First-principles data

Within r2SCAN+D4, PBrCl3 (space group Cm) is found to have a calculated E_g (direct) of 2.42 eV.

WCdBa2O6 (space group R-3) was studied in PBE0, where its calculated band gap E_g equals 5.44 eV.

Within DFT-r2SCAN, Al4ScCu3O12 (space group Im-3) is found to have a calculated E_g (direct) of 1.58 eV.

Within DFT-PBEsol, CoFeSi (space group Pnma) is found to have a ΔE_f of -0.45 eV/atom.

Cu2Sr5F12 (space group C222) was studied in r2SCAN+rVV10, where its average volume per atom equals 15.2 Å³/atom.

Within r2SCAN+rVV10, V2Nb3K3O14 (space group P-3m1) is found to have a mass per unit volume of 3.68 g/cm³, a decomposition energy (negative if stable) of 69 meV atom⁻¹ and a cohesive energy of 5.99 eV/atom.

Within r2SCAN+rVV10, Ti5Se4S2Cl8 (space group P3) is found to have a ΔE_f of -1.62 eV/atom.

Within DFT-r2SCAN, BeNi4Si (space group P4/mmm) is found to have a ΔE_f of -0.43 eV/atom.

NbTi4O5 (space group C2/m) was studied in DFT-r2SCAN, where its average discharge voltage to a 0.05 V cutoff vs. Li metal equals 0.40 V, its Li storage capacity down to 0.05 V equals 539 mAh/g and its volume change on Li uptake down to 0.05 V equals 63 %.

CsIBr (space group I4/mmm) was studied in AFQMC on the volume (against r2SCAN), where its AFQMC volume correction equals -4.3 %.

Au9Mg3Gd4 (space group Pm-3m) was studied in DFT-PBE, where its maximum magnetic moment on an individual atom equals 6.98 μB, its volume magnetization μ_0M equals 0.50 T and its spin polarization ratio at the Fermi energy (absolute value) equals 6 %.

LiEuAs (space group Pnma) was studied in r2SCAN+rVV10, where its ΔE_f equals -1.22 eV/atom.